reaction Mo(acac)3(g) + 3/2 SiH(CH3)3(g) → Mo(s) + 3 CH3CHCHC(CH3)O(g) + 3/2 SiH2(CH3)2(g) + 3/2 CO2(g), acac: acetylacetonate by ωB97M(2) with measured sublimation enthalpies (remark: the same calculation in ωB97M-V missed its lab check) → reaction enthalpy at 298 K 2.72 eV
methylated amorphous SiO2 with 2.8 Si-CH3/nm² and 1.4 OH/nm² (model of SiOCH), reaction O-H* + Ru(EtCp)2 → O-Ru(EtCp)* + EtCpH (Ru(EtCp)2 = bis(ethylcyclopentadienyl)ruthenium) at a full inhibitor layer of (dimethylamino)trimethylsilane (bound by SiMe3(NMe2) + H* → SiC3H9* + C2H7N; 0.7 per nm²), 10 Pa gas pressure, 1.45 nm² cell by transition-state theory on HSE06-D3(BJ)//r2SCAN+rVV10 (remark: not checked against measurements; one patch of a glass that a learned potential made; the slab may have a lower form; with estimated vibrations) → Arrhenius activation energy of the reaction from the adsorbed state (250 °C) 2.59 eV, log10 of the rate constant of the reaction from the adsorbed state in s⁻¹ (250 °C) -11.8, log10 of the reverse rate constant in s⁻¹ (250 °C) 8.3, Arrhenius activation energy of desorption of the gaseous product (250 °C) 1.16 eV, log10 of the rate constant of desorption of the gaseous product in s⁻¹ (250 °C) 8.1, log10 of the reaction probability per collision (250 °C) -23.6
InGaZnO4 (amorphous), In atom (bonded to 6 O; 3.52 Å from the defect) at an O vacancy holding two H (charge 0; as two H on metals; the missing O was bonded to 2 In, 1 Ga and 1 Zn; nearest metals In at 2.1 Å, Zn at 2.2 Å, Ga at 2.3 Å, In at 2.6 Å and Zn at 3.0 Å) by r2SCAN (remark: not checked against measurements; a learned potential made the glass; with the core hole its sign may differ) → initial-state In 1s binding-energy shift (relative to its element's mean in the defect-free film) 0.09 eV, initial-state In 1s binding-energy shift (relative to the same atom without the defect) 0.11 eV
Cu [Fm-3m, #225], (111) cleavage through a layer of substitutional Bi on Cu sites, Γ_Bi = 4.52 nm⁻² (1 per 4 primitive 2D cells), cell charge q = 0, cleavage between atomic planes spaced by 2.06 Å, pre-cleavage state with Bi in the host by r2SCAN (remark: the guests by themselves already part the crystal) → Bader charge of Bi 0.08 e, shortest Bi-Cu distance 2.768 Å, expansion normal to the sheet 1.40 Å
non-crystalline In–Ga–Zn oxide with [In]:[Ga]:[Zn] = 2:1:2, interstitial H (charge 0; as H on metal; nearest metals Zn at 1.7 Å, In at 2.0 Å, Zn at 3.1 Å, In at 3.2 Å and Ga at 3.3 Å) by r2SCAN (remark: not checked against measurements; a learned potential made the glass; the structure isn't a minimum in HSE06; this form is never the stable one in HSE06) → standard deviation of the whole ESR pattern from In, Ga and H hyperfine splittings 21.4 mT, standard deviation of the whole ESR pattern from In, Ga and H hyperfine splittings (without the nucleus that adds most) 16.6 mT, participation ratio of the spin (as a share of a cell of about 160 atoms) 0.054
substitutional H on the O site in a W(110)/monoclinic HfO2(010)/W(110) stack with 5.6 excess O atoms per nm², at interface 1, 1.8 Å away from the last atomic plane of the electrode, bonded to 2×Hf and 2×W, 9.4×10¹³ cm⁻² by LAK (remark: one site in one model; includes a wider rearrangement of the stack; not checked against measurements) → formation energy at the electrode's Fermi level (against H2 molecules and O2 molecules) 4.03 eV
Si3Ge:As (P-4m2, [As] = 3.8×10²⁰ cm⁻³, 3.12% of Ge sites), long-range-ordered alloy, regularly spaced neutral dopants, constrained to the pristine r2SCAN cell by r2SCAN (remark: not checked against measurements) → change from spin-orbit coupling in the Fermi level's depth in the band (undoped host with as many electrons in rigid bands) -0.001 eV
gas-phase DEA channel SiCl(NCO) + e⁻ → SiCl + NCO⁻ by ωB97M-V//ωB97X-D3(BJ) (remark: not checked against measurements) → thermochemical threshold energy at 0 K 1.29 eV
GaN [P6_3mc, #186], O substituting for N at a mixed (a+c) threading dislocation, Burgers vector b = 1/3⟨11-23⟩, ξ ∥ [0001], glide plane (1-100), most stable core structure found, defect spacing of 10.4 Å along the dislocation line by HSE06 on r2SCAN geometries (remark: the same calculation in r2SCAN missed its lab check in Si; may not be converged with the cell's size; the clean core glided as it trapped holes) → binding energy to the dislocation (positive if they attract, Fermi level 1 eV above the valence band) 1.36 eV, binding energy to the dislocation (positive if they attract, Fermi level 2.79 eV above the valence band) 2.22 eV
gas-phase electron-impact dissociative ionization e + SiHF2I → SiF2I⁺ + H + 2e by PBE0-D3(BJ)//ωB97X-D3(BJ) (remark: not checked against measurements) → thermochemical threshold energy at 0 K 11.97 eV
reactant complex of the gas-phase abstraction Ru(cymene)(tmm) + H → Ru(cyclo[C(C(CH3)2)CHCHC(CH3)CHCH])(tmm) + H2, doublet; cymene: p-cymene, tmm: trimethylenemethane by ωB97X-D3(BJ) → C-H distance (bond that the reaction breaks) 1.10 Å, C-H Mayer bond order (bond that the reaction breaks) 0.92, H-H distance (bond that the reaction forms) 5.85 Å, H-H Mayer bond order (bond that the reaction forms) 0.00
α-AlF3(01-12), six-coordinated site, ligand transfer F* + CCl4 → Cl* + CFCl3, which hands Cl to a top Al atom (originally bonded to 6 F), simulation cell with a 1.92 nm² cross-section parallel to the surface by transition-state theory on RPBE//r2SCAN+rVV10 (remark: r2SCAN+rVV10 missed its lab check on barriers; a higher saddle may lie on the way; the barrier may be largely the molecule's release from another site; the saddle may be that of another motion) → log10 of the rate of crossing the barrier in s⁻¹ (from the gas at 1 Torr, per free site, 150 °C) -11.1, log10 of the rate of crossing the barrier in s⁻¹ (from the gas at 1 Torr, per free site, 250 °C) -8.7, log10 of the rate of crossing the barrier in s⁻¹ (from the gas at 1 Torr, per free site, 350 °C) -7.0